Calculated properties

The recoil ejection of H2O from the surface of SiO2(0001) (α-quartz) slab with a bare, siloxane-closed surface and 7.0 HF per nm² added (centre-of-mass kick of H2O away from the surface along its normal, not covalently bonded, O lying 0.60 Å below the highest atom, 1.44 nm² cell, 0 K) was studied in r2SCAN, where its mean O-H bond length within the group before the kick equals 0.96 angstrom, its O-H distance at its nearest contact with the surface (before the kick) equals 1.67 Å, its Σq_Bader of the group before the kick equals 0.04 e and its Bader charge on the kicked O atom before the kick equals -1.28 e. Rh(acac)3* → Rh(acac)2* + acac* on O-precovered Rh(211) (5.6 O/nm²) (1.78 nm² cell, acac: acetylacetonate) was studied in harmonic transition-state theory on rev-vdW-DF2 (remark: this method missed its lab check on clean surfaces' barriers; DFT didn't follow the whole path; may be too fast, as any rise to the separated fragments isn't counted), where its log₁₀ of the forward rate constant k_f (s⁻¹) at 200 °C equals 2.3, its log₁₀ of the forward rate constant k_f (s⁻¹) at 300 °C equals 4.4 and its log₁₀ of the forward rate constant k_f (s⁻¹) at 400 °C equals 5.8. O2 adsorbed on GaN(10-10), with one F on each top Ga and one H on each top N (coverage 1.01 per nm², intact) was studied in r2SCAN+rVV10 (remark: not checked against measurements; at best metastable, as a reacted form is lower in r2SCAN+rVV10), where its adsorption energy E_ads (negative = exothermic) equals -0.20 eV. P on the O site in beta-gallium(III) oxide (O site (CN = 3, incl. 2 Ga_tet), net charge +1, relaxed geometry with off-site P) was studied in PBEsol (partly with r2SCAN force constants) + T-matrix (remark: not checked against measurements; the defect's scattering is probably a little low; a charged defect's resonance can depend on the cell's size), where its frequency of the lowest phonon-scattering resonance, sharp or broad, determined from scattering phase shifts equals 2.5 THz. a normal Hf-O bond in the near-interface region of HfO2 on Si(001) (1.7 Å into the amorphous HfO2 from interface 1, the upper (001) face of Si against HfO2, total charge 0, reaction: among the atoms of Hf-O + H2O, a step that breaks Si-O, Hf-O and O-H and forms Si-O, Si-O and O-H) was studied in r2SCAN + transition-state theory with a kT/h prefactor (remark: one path at one site in one model; a more direct path may be much lower; more than one step, with one saddle converged; not checked against measurements), where its base-10 logarithm of the zero-point-corrected forward rate in s⁻¹ at 125 °C equals -5.9 and its base-10 logarithm of the zero-point-corrected forward rate in s⁻¹ at 400 °C equals 2.0. Within harmonic transition-state theory on r2SCAN+rVV10//rev-vdW-DF2, the reaction Zr(MeCp)2* → Zr(cyclo[C(CH3)CHCCHCH])(MeCp)* + H* on Al-terminated D023-ZrAl3(110) (remark: the same calculation in rev-vdW-DF2 missed its lab check on barriers; the barrier may be too low, as DFT didn't follow the whole path) is found to have a log₁₀ of the forward rate constant k_f (s⁻¹) at 200 °C of 6.2, a log₁₀ of the forward rate constant k_f (s⁻¹) at 300 °C of 7.4 and a log₁₀ of the forward rate constant k_f (s⁻¹) at 400 °C of 8.3. The recoil ejection of Br from the surface of HfO2(-111) in its monoclinic phase, terminated by 2.3 terminal and 2.3 bridging OH per square nanometre, with OH then replaced by Br at a density of 3.1 per square nanometre (Br knocked outward at 0° to the surface normal, starting 0.29 Å below the highest atom, 2 Br-Hf bonds to the substrate, 1.31 nm² supercell at 0 K) was studied in r2SCAN, where its mean Br–Hf anchoring bond length, pre-kick equals 2.75 angstrom, its Bader charge on the kicked Br atom before the kick equals -0.63 e and its pre-recoil average Bader net charge of the hafnium atoms bonded to it equals 2.58 e. CoCp(CO)2 adsorbed on chlorinated rutile TiO2(110), with 2.6 terminal Cl and 2.6 bridging Cl per nm² (non-dissociative adsorption, θ = 0.87 nm⁻²) was studied in r2SCAN+rVV10, where its Bader net charge on the adsorbed molecule or its fragments equals 0.08 e and its vacuum level shift upon adsorption equals -0.98 eV. Within rev-vdW-DF2, an ordered monolayer of the phosphonic acid C2H7O3P (R-PO(OH)2 → RPO3H* + H*, R = ethyl, H* on a surface anion) on bare rutile SnO2(110) (remark: this kind of calculation missed its lab check; sensitive to the slab's thickness; at one density or more, not every molecule is bonded to the surface; at one density or more, a proton has passed between the heads, so the equation gives their average form; at one density or more, protons moved, so the layer isn't quite the equation's product) is found to have a most stable coverage by energy per molecule (among 2.33, 3.11 and 4.66) of 2.33 molecules/nm². the reaction N2H4* → 2 NH2* on Ir(100) was studied in rev-vdW-DF2, where its length of the breaking N-N bond at the TS equals 1.86 angstrom, its TS imaginary mode frequency with a frozen slab (absolute value) equals 328 cm^-1, its net charge on the adsorbate at the saddle point (Bader partitioning) equals 0.04 e and its zero-point vibrational energy correction to the forward reaction barrier equals -0.10 eV. polar orthorhombic Hf0.25Zr0.75O2 (space group 29) with a cation-site Si fraction of 3.12% (cell and ions relaxed to zero stress, single Zr24Hf7SiO64 SQS cell) was studied in r2SCAN (remark: not checked against measurements), where its average ion-clamped dielectric constant ε_∞ equals 4.91. The recoil ejection of AlF from the surface of surface obtained by adding 8.9 F atoms per nm² to bare Al(110) (outward-normal kick to the whole AlF group incl. shared ligands, 7 Al-Al and 1 F-Al bonds to the surface, Al 4.31 Å below the highest atom, 0.90 nm² cell, 0 K, single trajectory at 6.032 eV recoil) was studied in r2SCAN molecular dynamics, where its sphere-integrated magnetic moment on the AlF fragment after 10.34 fs equals 0.00 Bohr magnetons, its sphere-integrated magnetic moment on the AlF fragment after 25.31 fs equals 0.00 Bohr magnetons, its sphere-integrated magnetic moment on the AlF fragment after 43.96 fs equals 0.00 Bohr magnetons, its sphere-integrated magnetic moment on the AlF fragment after 69.39 fs equals 0.00 Bohr magnetons, its sphere-integrated magnetic moment on the AlF fragment after 102.06 fs equals 0.00 Bohr magnetons and its sphere-integrated magnetic moment on the AlF fragment after 144.56 fs equals 0.00 Bohr magnetons. a perovskite cell of 8 CaTiO3 units with co-substitution of 2 Ca by Ba and 2 Ti by Zr (stress-free SQS, single configuration, sp. gr. Cc, pseudocubic c ≥ b ≥ a) was studied in PBEsol (remark: not checked against measurements), where its unit cell parameter a equals 3.893 angstrom, its unit-cell edge length b equals 3.893 angstrom, its unit-cell dimension c equals 3.971 angstrom and its V/f.u. equals 60.18 Å^3. Vanadium on the Ga site in zinc-blende gallium arsenide (spin-3/2 defect with charge -1 in a roughly C_3v configuration) was studied in DD-PBE0 on HSE06 geometries, where its integrated spin density summed over all As sites equals 0.09 electrons, its integrated spin density summed over all Ga sites equals 0.25 electrons and its integrated spin density summed over all V sites equals 2.66 electrons. Within HSE06 on r2SCAN geometries, an O atom (bonded to 3 In and 1 Zn; 3.91 Å from the defect) at an O vacancy holding one H (charge -1; as H on metal; the missing O was bonded to 3 In and 1 Zn; nearest metals In at 2.0 Å, Zn at 2.2 Å, In at 2.3 Å, In at 2.3 Å and Ga at 3.0 Å) in amorphous indium gallium zinc oxide with an atomic ratio of In:Ga:Zn = 3:1:1 (remark: such values missed their lab check; a learned potential made the glass; it may ionize in a larger cell; metals trap two of the electrons, and in HSE06 such forms are almost never as stable as charge +1; includes a lasting rearrangement of the glass) is found to have a nuclear quadrupole coupling constant C_Q of ¹⁷O of -0.98 MHz. A Zn atom (bonded to 5 O; 3.95 Å from the defect) at interstitial H (charge -1; as a hydroxyl; nearest metals Zn at 2.5 Å, Zn at 2.7 Å, In at 2.8 Å, In at 2.8 Å and In at 3.0 Å) in amorphous indium-zinc oxide (1:1 In:Zn) was studied in r2SCAN (remark: such values missed their lab check; a learned potential made the glass; it may ionize in a larger cell; metals trap two of the electrons, and in HSE06 such forms are almost never as stable as charge +1), where its nuclear quadrupole coupling constant C_Q of ⁶⁷Zn equals -19.7 MHz and its asymmetry parameter η of the electric field gradient tensor equals 0.15. Within r2SCAN, an O atom (bonded to 2 Ga and 1 Zn; 3.36 Å from the defect) at interstitial H (charge +1; as a hydroxyl; nearest metals Ga at 2.3 Å, Zn at 2.4 Å, Zn at 2.5 Å, Zn at 2.7 Å and Ga at 2.9 Å) in amorphous indium gallium zinc oxide with an atomic ratio of In:Ga:Zn = 1:3:2 (remark: such values missed their lab check; a learned potential made the glass; includes a lasting rearrangement of the glass) is found to have a nuclear quadrupole coupling constant C_Q of ¹⁷O of 4.10 MHz and an asymmetry parameter η of the electric field gradient tensor of 0.70. the reaction CHOH* → COH* + H* on Hf/N-terminated HfN(100) was studied in rev-vdW-DF2 (remark: this method missed its lab check), where its reaction barrier measured from the adsorbed reactant equals 1.13 eV. An O atom (bonded to 1 In, 1 Ga and 1 Zn; 3.29 Å from the defect) at an O vacancy (charge 0; the missing O was bonded to 1 In, 1 Ga and 1 Zn; nearest metals Ga at 1.6 Å, Zn at 1.6 Å, In at 1.9 Å, Ga at 3.5 Å and Ga at 3.6 Å) in InGaZnO4 (amorphous, quench rate = 3 K/ps) was studied in r2SCAN (remark: not checked against measurements; a learned potential made the glass; with the core hole its sign may differ), where its O 1s XPS binding energy shift (initial-state approximation) referenced to the mean of all O sites in the defect-free film equals -0.29 eV and its initial-state contribution to the O 1s binding energy shift, referenced to the same atom with no defect present equals 0.10 eV. A Ga atom (bonded to 4 O at 1.82 to 1.88 Å) in amorphous In-Ga-Zn oxide (In:Ga:Zn = 1:3:6) (defect-free, quenched sample 7) was studied in r2SCAN with semicore states (remark: such values missed their lab check; a learned potential made the glass), where its ⁷¹Ga quadrupole coupling C_Q (eQV_zz/h) equals -15.8 MHz. Within TASK, a Ga vacancy near the interface of SiO2 on the polar faces of GaN (3.3 Å inside GaN from its Ga-polar (0001) interface with SiO2 (interface 1), bonded to 4 N) (remark: one site in one model; a metastable level in HSE06; the defect moves or rebonds away from this site; the same calculation in HSE06 missed its lab check) is found to have an E_t − E_v (+3/0), GaN of 0.27 eV. Within HSE06, C on B's site next to S on N's site in BN (F-43m) (in its lowest form at each charge) (remark: the pair may not be bound; not checked against measurements) is found to have a charge-state +2 relaxation volume, Fermi level pinned to the valence band edge of 8.3 Å^3, a charge-state +2 relaxation volume, Fermi level pinned to the conduction band edge of 9.4 Å^3, a ∂E^f/∂ε_biax, (001) plane, tensile ε > 0, q = +2, E_F = VBM of -326 meV/% and a ∂E_form/∂ε for [110] uniaxial loading with free lateral relaxation, tensile strain positive, charge +2, Fermi energy at the VBM of -165 meV/%. (CH3)2NNH2 adsorbed on Mo(110) with a precoverage of 10.7 NH nm⁻² (cell cross-section 1.12 nm^2) was studied in rev-vdW-DF2, where its net adsorbate charge (Bader partitioning of the electron density) equals -0.03 e, its adsorption-induced work function change equals -0.17 eV and its highest adsorbate normal-mode frequency (harmonic approximation) equals 3242 cm^-1. Within r2SCAN, interstitial Al in w-aluminum nitride (net magnetization 0 μB (q = +1), 1 μB (q = 0)) (remark: this method missed its lab check) is found to have a trap level E_t − E_v (0/+) of 4.46 eV and a trap depth E_c − E_t (0/+) of 0.44 eV. CH2CH2I on I/Ru(0001) at an I precoverage of 4.9 atoms/nm² (cell cross-section 1.02 nm^2) was studied in RPBE//rev-vdW-DF2 (remark: the same calculation in rev-vdW-DF2 missed its lab check on clean surfaces; an adsorbed state may be short-lived), where its formation energy relative to CH4(g), HI(g) and H2(g) equals 3.17 eV. a CoAl(001)/KNbO3(001)/CoAl(001) capacitor (P4mm film, Co-terminated electrodes) under short-circuit boundary conditions (NbO2-terminated bottom, KO-terminated top, 16 cation monolayers, CsCl-prototype CoAl electrodes strained to match the film, abrupt single-domain supercell, polarization pointing toward the top electrode) was studied in RPBE on r2SCAN+rVV10 geometries (remark: the same calculation in HSE06 missed its lab check; carriers spilled into the film in r2SCAN+rVV10, so barriers and fields reflect a pinned band edge, not the interface), where its electron Schottky barrier height with polarization pointing away from the interface equals 0.32 eV, its n-type Schottky barrier with polarisation pointing towards the interface equals -0.22 eV, its p-type Schottky barrier with polarisation pointing away from the interface equals 1.32 eV and its Schottky barrier for holes Φ_Bp (P toward the contact) equals 1.86 eV. Within r2SCAN+rVV10//rev-vdW-DF2, SiH2Cl2 on CoSi2(111) with Si termination and an Cl precoverage of 9.0 per nm² (cell cross-section 1.12 nm^2) (remark: the same calculation in rev-vdW-DF2 missed its lab check on clean surfaces; the surface itself rearranges; may include a further rebuilding of the surface) is found to have an E_ads (negative if bound) of -0.28 eV and a ΔE_ads relative to the clean surface (positive = weaker adsorption) of 0.08 eV. Within r2SCAN on HSE06 geometries, Zn on the Si site in zinc-blende silicon carbide (3C polytype, charge -1, spin 1/2, about C3v symmetry, nucleus: C with 3 Si at 1.86 Å and 1 Zn at 2.19 Å, with the most spin) is found to have a net unpaired spin inside the atomic Voronoi polyhedron of 0.472 electrons. a single Au adatom on Ag(111) with both in-plane lattice constants reduced by 3% was studied in PBEsol (remark: the same calculation in r2SCAN+rVV10 missed its lab check on metal adatoms), where its E_b of the adatom relative to the free atom (negative = bound) equals -2.808 eV. Within transition-state theory on r2SCAN+rVV10 with RPBE's prefactor, an adsorbed Ag monomer on Co(0001) stretched biaxially by 1.5% (remark: not checked against measurements; only a scale, as the barrier is under 3 kT) is found to have a rate constant k_hop(25 °C) per path, easiest direction of 1.6e+11 s⁻¹, a rate constant k_hop(100 °C) per path, easiest direction of 2.3e+11 s⁻¹, a rate constant k_hop(250 °C) per path, easiest direction of 3.5e+11 s⁻¹ and a rate constant k_hop(400 °C) per path, easiest direction of 4.4e+11 s⁻¹. Within PBEsol on r2SCAN+rVV10 geometries, (Zn, Ta) co-doped BaZrO3 perovskite (1 Zn and 2 Ta on Zr sites per 8 f.u.) (most favorable arrangement found, cell and ions relaxed, space group P4/mmm, referred to pseudo-cubic axes a ≤ b ≤ c) (remark: not checked against measurements; its symmetry isn't settled) is found to have an average Born effective charge of Ta along the a axis of 7.18 e, an average Born effective charge of Ta along the b axis of 6.76 e, a mean tantalum Born dynamical charge along c of 6.76 e, an average Born effective charge of Zr along the a axis of 6.14 e, an average Born effective charge of Zr along the b axis of 6.20 e and a mean zirconium Born dynamical charge along c of 6.20 e. Within rev-vdW-DF2, solid Hf(C11H19O4)2(NMe2)2 (C11H19O4 has SMILES CC(C)(C)OC(=O)C=C([O-])OC(C)(C)C) (molecular solid, space group: P-1, formula units per primitive cell: 4, packing: hypothetical, from the Ti analog) (remark: this method missed its lab check on differences between like compounds; this functional's sublimation energies depend on the pseudopotentials) is found to have an electronic energy change on sublimation (no vibrational terms) of 143.1 kJ mol⁻¹, a ΔH_subl at 298 K (est., static energy less 2RT) of 138.2 kJ mol⁻¹, an intermolecular cohesive energy (molecules fixed in their crystal conformation) of 149.5 kJ mol⁻¹ and a negative of the intramolecular strain energy in the crystal of -6.3 kJ mol⁻¹.